Calculated properties

1. Pbcn GeO2 (100) slab model (α-PbO2 prototype, 6 cation layers, no substrate), indexed on a 4.3 × 5.3 × 4.8 Å cell, bare: r2SCAN+rVV10 (remark: not checked against measurements) surface stress component parallel to the 4.77 Å lattice vector (positive = tensile) -4.25 N/m, transverse surface stress (90° to the 4.77 Å cell axis, tensile > 0) -1.64 N/m, shear surface stress abs(f12) (axis 1 along the 4.77 Å lattice vector) 0.00 N/m